Formula	Space group	Method	Result	expt.
GaCrTe3	Pnma, no. 62	r²SCAN+rVV10	electron density-of-states effective mass 1.3 mₑ; NC (300 K) 3.7e+19 cm⁻³; ΔE to next CB (same spin) 0.00 eV; energy distance to the bottom of the conduction band of opposite spin 0.56 eV; mh 0.95 mₑ; m*_DOS,h 1.0 mₑ	-
magnesium wolframate	Pbcn, no. 60	r2SCAN	electron density-of-states effective mass 10 mₑ; NC (300 K) 8e+20 cm⁻³; spacing of the two lowest CBs 0.00 eV; mh 2.7 mₑ; m*_DOS,h 4.5 mₑ; valence band effective density of states Nv at 300 K 2.4e+20 cm⁻³	-
MgVO2	R-3m, no. 166	r²SCAN+U	electron density-of-states effective mass 0.40 mₑ; NC (300 K) 6.4e+18 cm⁻³; ΔE to next CB (same spin) 0.94 eV; mh 5.0 mₑ; m*_DOS,h 10 mₑ; valence band effective density of states Nv at 300 K 8.2e+20 cm⁻³	-
Ba3Bi2Te2S4	R-3m, no. 166	r²SCAN+rVV10	electron density-of-states effective mass 0.38 mₑ; NC (300 K) 5.9e+18 cm⁻³; spacing of the two lowest CBs 0.22 eV; mh 1.2 mₑ; m*_DOS,h 1.2 mₑ; valence band effective density of states Nv at 300 K 3.4e+19 cm⁻³	-
Li2Cu5Si4O14	P-1	r2SCAN	electron density-of-states effective mass 15 mₑ; NC (300 K) 1.5e+21 cm⁻³; ΔE to next CB (same spin) 0.02 eV; mh 7.2 mₑ; m*_DOS,h 7.4 mₑ; valence band effective density of states Nv at 300 K 5e+20 cm⁻³	-
Ba2MgSnS5	Cmc21	r²SCAN+rVV10	electron density-of-states effective mass 0.32 mₑ; NC (300 K) 4.5e+18 cm⁻³; spacing of the two lowest CBs 0.70 eV; mh 2.8 mₑ; m*_DOS,h 2.8 mₑ; valence band effective density of states Nv at 300 K 1.2e+20 cm⁻³	-
Rb5NaF6	C2/m, no. 12	r2SCAN	electron density-of-states effective mass 0.50 mₑ; NC (300 K) 8.8e+18 cm⁻³; spacing of the two lowest CBs 2.18 eV; mh 6.6 mₑ; m*_DOS,h 25 mₑ; valence band effective density of states Nv at 300 K 3.1e+21 cm⁻³	-
lead hexaaluminate	P6_3/mmc, no. 194	r2SCAN	electron density-of-states effective mass 2.3 mₑ; NC (300 K) 8.9e+19 cm⁻³; spacing of the two lowest CBs 0.00 eV; mh 2.2 mₑ; m*_DOS,h 5.4 mₑ; valence band effective density of states Nv at 300 K 3.2e+20 cm⁻³	-
AgZn3InS5	P1	r2SCAN	electron density-of-states effective mass 0.19 mₑ; NC (300 K) 2.1e+18 cm⁻³; spacing of the two lowest CBs 0.93 eV; mh 1.3 mₑ; m*_DOS,h 1.5 mₑ; valence band effective density of states Nv at 300 K 4.8e+19 cm⁻³	-
AgCuF3	C2/m, no. 12	r2SCAN	electron density-of-states effective mass 16 mₑ; NC (300 K) 1.6e+21 cm⁻³; ΔE to next CB (same spin) 0.00 eV; mh 3.5 mₑ; m*_DOS,h 7.1 mₑ; valence band effective density of states Nv at 300 K 4.7e+20 cm⁻³	-
Ac2RuO5	I4/m, no. 87	r2SCAN	electron density-of-states effective mass 6.1 mₑ; NC (300 K) 3.8e+20 cm⁻³; ΔE to next CB (same spin) 0.00 eV; mh 9.1 mₑ; m*_DOS,h 10 mₑ; valence band effective density of states Nv at 300 K 8.2e+20 cm⁻³	-
Be2Am2SiO7	P-42_1m, no. 113	r2SCAN	electron density-of-states effective mass 23 mₑ; NC (300 K) 2.8e+21 cm⁻³; ΔE to next CB (same spin) 0.04 eV; mh 47 mₑ; m*_DOS,h 16 mₑ; valence band effective density of states Nv at 300 K 1.6e+21 cm⁻³	-
CaCu2F8	I422, no. 97	r2SCAN	electron density-of-states effective mass 7.4 mₑ; NC (300 K) 5e+20 cm⁻³; spacing of the two lowest CBs 0.06 eV; mh 7.2 mₑ; m*_DOS,h 11 mₑ; valence band effective density of states Nv at 300 K 9.7e+20 cm⁻³	-
Na3Cu3As2	R-3m	r2SCAN	electron density-of-states effective mass 0.29 mₑ; NC (300 K) 4e+18 cm⁻³; spacing of the two lowest CBs 1.10 eV; mh 0.66 mₑ; m*_DOS,h 1.4 mₑ; valence band effective density of states Nv at 300 K 4e+19 cm⁻³	-
CsAsTeO6	P312, no. 149	r2SCAN	electron density-of-states effective mass 0.56 mₑ; NC (300 K) 1.1e+19 cm⁻³; spacing of the two lowest CBs 2.20 eV; mh 6.0 mₑ; m*_DOS,h 7.1 mₑ; valence band effective density of states Nv at 300 K 4.8e+20 cm⁻³	-
K5InMo4O16	C2/c	r2SCAN	electron density-of-states effective mass 5.3 mₑ; NC (300 K) 3.1e+20 cm⁻³; spacing of the two lowest CBs 0.14 eV; mh 48 mₑ; m*_DOS,h 20 mₑ; valence band effective density of states Nv at 300 K 2.2e+21 cm⁻³	-
K5AgSb2	R-3m, no. 166	r²SCAN+rVV10	electron density-of-states effective mass 0.22 mₑ; NC (300 K) 2.5e+18 cm⁻³; spacing of the two lowest CBs 1.51 eV; mh 2.7 mₑ; m*_DOS,h 7.2 mₑ; valence band effective density of states Nv at 300 K 4.8e+20 cm⁻³	-
Sr2CdZnO2S2	P3m1, no. 156	r2SCAN	electron density-of-states effective mass 0.28 mₑ; NC (300 K) 3.8e+18 cm⁻³; spacing of the two lowest CBs 0.64 eV; mh 1.3 mₑ; m*_DOS,h 2.5 mₑ; valence band effective density of states Nv at 300 K 9.8e+19 cm⁻³	-
trizinc diphosphate	P2_1/c, no. 14	r2SCAN	electron density-of-states effective mass 0.42 mₑ; NC (300 K) 6.9e+18 cm⁻³; spacing of the two lowest CBs 2.01 eV; mh 1.6 mₑ; m*_DOS,h 1.7 mₑ; valence band effective density of states Nv at 300 K 5.5e+19 cm⁻³	-
AgAuBr2F3	P-1, no. 2	r2SCAN	electron density-of-states effective mass 2.9 mₑ; NC (300 K) 1.2e+20 cm⁻³; ΔE to next CB (same spin) 1.02 eV; mh 0.86 mₑ; m*_DOS,h 3.9 mₑ; valence band effective density of states Nv at 300 K 1.9e+20 cm⁻³	-
elpasolite Rb2KCrF6	-	r²SCAN+U	electron density-of-states effective mass 5.9 mₑ; NC (300 K) 3.6e+20 cm⁻³; ΔE to next CB (same spin) 0.03 eV; energy distance to the bottom of the conduction band of opposite spin 0.77 eV; mh 34 mₑ; m*_DOS,h 30 mₑ	-
K2VCl4F2	C2/m, no. 12	r²SCAN+U+rVV10	electron density-of-states effective mass 11 mₑ; NC (300 K) 9.5e+20 cm⁻³; ΔE to next CB (same spin) 0.00 eV; mh 8.8 mₑ; m*_DOS,h 10 mₑ; valence band effective density of states Nv at 300 K 7.9e+20 cm⁻³	-
BaBe2(BO3)2	C2/c, no. 15	r2SCAN	electron density-of-states effective mass 0.72 mₑ; NC (300 K) 1.5e+19 cm⁻³; spacing of the two lowest CBs 0.45 eV; mh 7.1 mₑ; m*_DOS,h 12 mₑ; valence band effective density of states Nv at 300 K 1e+21 cm⁻³	-
RbK2In3F12	R-3m, no. 166	r2SCAN	electron density-of-states effective mass 0.64 mₑ; NC (300 K) 1.3e+19 cm⁻³; spacing of the two lowest CBs 2.90 eV; mh 20 mₑ; m*_DOS,h 22 mₑ; valence band effective density of states Nv at 300 K 2.7e+21 cm⁻³	-
C5H8IN3	P2_1/c, no. 14	r²SCAN+rVV10	electron density-of-states effective mass 4.9 mₑ; NC (300 K) 2.7e+20 cm⁻³; spacing of the two lowest CBs 0.00 eV; mh 6.8 mₑ; m*_DOS,h 8.6 mₑ; valence band effective density of states Nv at 300 K 6.3e+20 cm⁻³	-
Cs2MnAuBr6	I4/mmm, no. 139	r²SCAN+U+rVV10	electron density-of-states effective mass 1.8 mₑ; NC (300 K) 5.9e+19 cm⁻³; ΔE to next CB (same spin) 2.35 eV; energy distance to the bottom of the conduction band of opposite spin 1.49 eV; mh 0.71 mₑ; m*_DOS,h 1.8 mₑ	-
Li6O(AsO4)Br	F-43m, no. 216	r2SCAN	electron density-of-states effective mass 0.54 mₑ; NC (300 K) 1e+19 cm⁻³; spacing of the two lowest CBs 2.71 eV; mh 26 mₑ; m*_DOS,h 34 mₑ; valence band effective density of states Nv at 300 K 5e+21 cm⁻³	-
Li8NpTe6	R-3	r²SCAN+rVV10	electron density-of-states effective mass 8.4 mₑ; NC (300 K) 6.1e+20 cm⁻³; ΔE to next CB (same spin) 0.00 eV; mh 2.9 mₑ; m*_DOS,h 4.9 mₑ; valence band effective density of states Nv at 300 K 2.7e+20 cm⁻³	-
KLiNp2Br8	P-1, no. 2	r²SCAN+rVV10	electron density-of-states effective mass 12 mₑ; NC (300 K) 9.8e+20 cm⁻³; ΔE to next CB (same spin) 0.00 eV; energy distance to the bottom of the conduction band of opposite spin 0.82 eV; mh 5.3 mₑ; m*_DOS,h 3.6 mₑ	-
NaYMnWO6	P2_1, no. 4	r²SCAN+U	electron density-of-states effective mass 9.2 mₑ; NC (300 K) 7e+20 cm⁻³; ΔE to next CB (same spin) 0.00 eV; mh 13 mₑ; m*_DOS,h 11 mₑ; valence band effective density of states Nv at 300 K 9.3e+20 cm⁻³	-
LaAlTeO6	P-31c, no. 163	r2SCAN	electron density-of-states effective mass 0.74 mₑ; NC (300 K) 1.6e+19 cm⁻³; spacing of the two lowest CBs 0.19 eV; mh 4.2 mₑ; m*_DOS,h 13 mₑ; valence band effective density of states Nv at 300 K 1.2e+21 cm⁻³	-
GaTe	R3m	r²SCAN+rVV10	electron density-of-states effective mass 0.63 mₑ; NC (300 K) 1.3e+19 cm⁻³; spacing of the two lowest CBs 0.77 eV; mh 0.28 mₑ; m*_DOS,h 0.44 mₑ; valence band effective density of states Nv at 300 K 7.4e+18 cm⁻³	GaTe (monoclinic, C2/m): hole mass = 1.34 m_e